[HSE] near-interface arsenic vacancy in the Al₂O₃/Ga-terminated GaAs(001) stack, interface 1, upper (001) surface of GaAs, cation-terminated, adjoining Al₂O₃: site 1.7 Å within GaAs, bonded to 4 Ga (remark: one site in one model; the defect moves or rebonds away from this site; includes a wider rearrangement of the stack; not converged with the cell's size; this method missed its lab check): (-1/-3) charge transition level above the VBM of GaAs = 1.05 eV, thermodynamic transition level (-1/-3), energy below the conduction band edge of GaAs = 0.20 eV, thermodynamic charge-state transition energy (-1/-3) measured from the valence band top of amorphous Al₂O₃ = 3.80 eV, EC − Et (-1/-3, a-Al₂O₃) = 1.63 eV
[HISS] interstitial H near the interface of HfO2 on GaAs(110), 1.9 Å into the GaAs from interface 2, the lower (110) face of GaAs against HfO2, bonded to 1 As + 1 Ga at charge +1, bonded to 1 Ga at charge -1 (remark: one site in one model; includes a wider rearrangement of the stack; not converged with the cell's size; its depth differs with its charge; the same calculation in HSE06 missed its lab check): (+1/-1) charge transition level above the VBM of GaAs = 0.73 eV
[HSE] As vacancy near the interface of In₀.₅Ga₀.₅P strained in-plane to the GaAs(001) lattice, d = 4.9 Å from interface 1 into GaAs, NN: 4 Ga (remark: one site in one model; a metastable level; the defect moves or rebonds away from this site; not converged with the cell's size; this method missed its lab check): (-1/-2) charge transition level above the VBM of GaAs = 1.17 eV, thermodynamic transition level (-1/-2), energy below the conduction band edge of GaAs = 0.08 eV, (-1/-2) charge transition level above the VBM of In₀.₅Ga₀.₅P = 1.52 eV, thermodynamic transition level (-1/-2), energy below the conduction band edge of In₀.₅Ga₀.₅P = 0.24 eV, (-2/-3) charge transition level above the VBM of GaAs = 0.72 eV, thermodynamic transition level (-2/-3), energy below the conduction band edge of GaAs = 0.53 eV
[HISS] As vacancy near the interface of Al₀.₂₅Ga₀.₇₅As strained in-plane to the GaAs(001) lattice, 7.8 Å from interface 2 on the Al₀.₂₅Ga₀.₇₅As side, at a site with 1 Al and 3 Ga nearest neighbours (remark: one site in one model; a metastable level in HSE06; the same calculation in HSE06 missed its lab check): (+3/+2) charge transition level above the VBM of GaAs = 0.19 eV, (+1/0) charge transition level above the VBM of GaAs = 0.94 eV, (0/-1) charge transition level above the VBM of GaAs = 0.93 eV